compound & space group & system & theory & remark & result \\
\hline
AlInNSb & R3m & - & LDA & without LO-TO splitting & highest Γ-point phonon frequency 673 cm-1 \\
Ru2GeSi & P21 & -1.6% uniaxial strain along [010] & MACE-MPA-0 (machine-learned potential) & - & volume per atom 13.9 Å³/atom \\
GeSiC2 & R3m & - & PBEsol & - & volume per atom 11.7 Å³/atom \\
ordered Ge$_{0.5}$Si$_{2.5}$N$_{4}$ & I$\bar{4}$ & -2% (110) biaxial strain & PBEsol & - & volume per atom 9.6 Å³/atom \\
Na3ClI2 & P-3m1 & -1.5% biaxial strain in the (0001) plane & SevenNet-0 (machine-learned potential) & - & volume per atom 30.0 Å³/atom \\
Nb$_{5}$TaC$_{6}$ & P$\bar{6}$ & - & r2SCAN & - & volume per atom 12.2 Å³/atom \\
ordered AlP$_{0.5}$As$_{0.5}$ & P3m1 & in the Ga$_{2}$PAs lattice & B3LYP & - & calculated VBM–CBM gap 3.09 eV \\
Tl$_{6}$AsSbO$_{6}$ & Cm & - & PBE & doubtful & directional harmonic mean hole mass ⟨1/m$_{h}$*⟩⁻¹ 1.149 mₑ \\